{"formula": "gas-phase dissociative electron attachment e⁻ + GaCl2(OtBu) → GaCl2⁻ + OtBu", "xc": "PBE0-D3(BJ)//ωB97X-D3(BJ)", "remark": "not checked against measurements", "thermodynamic threshold energy at 0 K [eV]": 0.58}
{"formula": "cleavage of the Ga–As bond by HBr in water for the Ga(OH)2(H2O)-AsH2 cluster model of GaAs", "case": "explicit solvation by 3 extra waters, 1 molar etchant in preassociated form, bond from metal to entering group formed first", "xc": "DLPNO-CCSD(T)/CBS//B3LYP-D4 plus ωB97M-V/SMD solvation", "remark": "this method missed its lab check; the change with temperature is unreliable; the metal has fewer neighbors than in many solids, so may react far more easily than its film; the metal may hold too few waters; ωB97M-V's barriers on metals are below measured ones", "base-10 logarithm of the per-bond Eyring rate in s⁻¹ at 80 °C and a pre-associated etchant concentration of 1 mol L⁻¹": 0.1}
{"formula": "gas-phase negative-ion formation process ZrBr + e⁻ → Br + Zr⁻", "xc": "B2GP-PLYP-D3(BJ)//ωB97X-D3(BJ)", "remark": "not checked against measurements; includes a large, rough spin-orbit shift; a ground state's spin is unsure; an atom's spin-orbit lowering may be too small", "thermodynamic threshold energy at 0 K [eV]": 3.83}
{"formula": "WNiP", "sg": "P-62m", "case": "r2SCAN structure", "xc": "LAK + Boltzmann transport with a constant relaxation time", "remark": "the same calculation in r2SCAN missed its lab check on Hall coefficients for a constant mean free path", "ordinary low-field Hall coefficient R_H for B ∥ a at 295 K (negative for electrons) [×10⁻¹⁰ m³/C]": -8.85, "normal Hall coefficient at 295 K in a weak magnetic field parallel to c (negative for n-type conduction) [×10⁻¹⁰ m³/C]": -9.70, "ordinary ⟨R_H⟩ (295 K, B → 0, orientation average) [×10⁻¹⁰ m³/C]": -9.14}